Simulation summary

compound	space group	system	theory	remark	result
TiPtGa	P63/mmc, hexagonal	tantalum replacing titanium, 1 out of 12	r2SCAN	-	density of electronic states g(E) within roughly 0.4 eV on either side of the Fermi level 0.615 states/eV per atom
Nb6Si5	C2/c, monoclinic	-	r2SCAN	-	density of electronic states g(E) within roughly 0.4 eV on either side of the Fermi level 0.497 states/eV per atom
CdIn2SeTe3	P1, triclinic	neutral tellurium-on-cadmium antisite defect, pure-element reservoirs, 35-atom supercell	PET-OMat-S (machine-learned potential)	-	E_form 2.03 eV
In4AsSb3	P-1, triclinic	-	SCAN+rVV10	-	density of electronic states g(E) within roughly 0.4 eV on either side of the Fermi level 0.526 states/eV per atom
Al6P5As	C2, monoclinic	-	HSE06	-	enthalpy of formation -0.72 eV per atom
PbCd3SSe3	Pmm2, orthorhombic	antimony replacing lead, 1 out of 4	CAM-B3LYP	-	calculated largest eigenvalue gap in the neighborhood of the Fermi level 3.734 eV; calculated gap between the highest occupied and lowest unoccupied levels 3.734 eV; net spin magnetisation per cell 1 μB; largest atomic spin magnetic moment 0.356 μB
TiNb2Ge6	C222	-	r2SCAN	-	volume per atom 16.0 Å^3/atom
LiAgBi2Se4	P2/m, monoclinic	neutral silver-on-bismuth antisite defect (site 1 of 2), pure-element reservoirs, 32-atom supercell	rMS-RPBEl	doubtful: it includes the strain energy of another functional's geometry	E_form 1.25 eV
rutile hafnium(IV) oxide	-	neutral hafnium vacancy defect, 24-atom simulation cell, Hf-rich chemical potentials	MACE-MPA-0 (machine-learned potential)	-	E_form 16.68 eV
ordered ReO3-type FeZrF6	-	neutral fluorine vacancy defect, pure-element reservoirs, 32-atom supercell	r2SCAN+rVV10	doubtful: the run may have ended in a false, metastable or unconverged electronic or spin state	E_form 5.29 eV
SrCaCu2As2	P-3m1, trigonal	silicon replacing arsenic, 1 out of 8	PBEsol	-	density of electronic states g(E) within roughly 0.4 eV on either side of the Fermi level 0.165 states/eV per atom
TiNb2Zn6	P6/mmm, hexagonal	neutral titanium-on-niobium antisite defect, pure-element reservoirs, 27-atom supercell	PET-OMAD-S (machine-learned potential)	-	E_form -0.53 eV
Ti4NbCN4	R-3m	-	HSEsol	-	density of electronic states g(E) within roughly 0.4 eV on either side of the Fermi level 0.294 states/eV per atom
Si5Ge2Sn3	Imm2, orthorhombic	neutral germanium vacancy defect (next to 4 Si), 30-site supercell	PBEsol	-	density of electronic states g(E) within roughly 0.4 eV on either side of the Fermi level 0.230 states/eV per atom
LaAuSi	P63/mmc, hexagonal	-	HSE06	-	density of electronic states g(E) within roughly 0.4 eV on either side of the Fermi level 0.383 states/eV per atom; GH 48.73 GPa; isotropic Young's modulus in the Voigt–Reuss–Hill (VRH) scheme 124.6 GPa; second-order elastic constant C11 186.7 GPa; second-order elastic constant C12 63.71 GPa; second-order elastic constant C13 63.89 GPa
Nb2Ni2GeSi	Pmc21, orthorhombic	-	HSE06	doubtful: it includes the strain energy of another functional's geometry	enthalpy of formation -0.69 eV per atom
TaPt	Pmma, orthorhombic	-	HSE06	doubtful: it includes the strain energy of another functional's geometry	enthalpy of formation -0.73 eV per atom
HfZr3S8	R-3m	-	LDA	-	lowest optical-branch frequency at the BZ center (negative for an imaginary mode) 49.89 cm-1
GaIn3Sb3As	Pm	-	MACE-MPA-0+D3(BJ) (machine-learned potential)	-	volume per atom 31.7 Å^3/atom
Hf3N2(10-11)	R-3c, rhombohedral	film 4.6 angstroms in thickness	LDA	doubtful	E_vac − EF 2.94 eV
NbNi2(001)	I4/mmm, tetragonal	film 15.6 angstroms in thickness	LDA	-	E_vac − EF 5.37 eV
Al3AsSb2(10-10)	P63mc, hexagonal	film 7.3 angstroms in thickness	LDA	-	calculated minimum direct band gap 0.849 eV
Ti5Se4	I4/m, tetragonal	chromium replacing titanium (7-fold site), 1 out of 15	PBEsol	-	substitution energy E_sub 1.59 eV
UWC2(001)	Pnma, orthorhombic	film 16.5 angstroms in thickness	PBEsol	-	E_vac − EF 4.86 eV
Sc4WRu5(110)	P4/mmm, tetragonal	film 8.9 angstroms in thickness	SevenNet-l3i5 (machine-learned potential)	-	E_surf 1.60 J/m²
CdGePAs	Cc	-	r2SCAN	-	unit cell dimension a 8.301 Å; cell parameter along the b axis 8.304 Å; c 6.871 Å; β angle of the conventional unit cell 126.5 degrees
Ti4Ru5Si(110)	P4/mmm, tetragonal	film 8.6 angstroms in thickness	r2SCAN	-	E_vac − EF 4.62 eV
Na2CoS2	Ibam, orthorhombic	arsenic replacing sulfur, 1 out of 12	HSE06	doubtful: it includes the strain energy of another functional's geometry	substitution energy E_sub 3.28 eV
Rb3NiF7	P4/mbm, tetragonal	neutral rubidium self-interstitial, 44-site supercell	MS0	-	net spin magnetisation per cell 1 μB; largest atomic spin magnetic moment 0.437 μB
HfPd6Al	P4/mmm, tetragonal	tantalum replacing hafnium, 1 out of 4	r2SCAN	-	unit cell dimension a 3.938 Å; c 7.774 Å; mean dopant-site bond length (CN = 12) 2.764 Å; volume change per atom -0.568 %
YMoO3(100)	Pnma, orthorhombic	film 11.8 angstroms in thickness	HISS	not the ground state	calculated electronic band gap 1.76 eV
La4PtNi3	Pmm2, orthorhombic	-	PBEsol	-	density of electronic states g(E) within roughly 0.4 eV on either side of the Fermi level 0.806 states/eV per atom; GH 18.77 GPa; isotropic Young's modulus in the Voigt–Reuss–Hill (VRH) scheme 51.69 GPa; highest Γ-point phonon frequency of the simulation cell 134.6 cm-1; ν_VRH 0.377; longitudinal wave speed cL in a polycrystal 3.327 km/s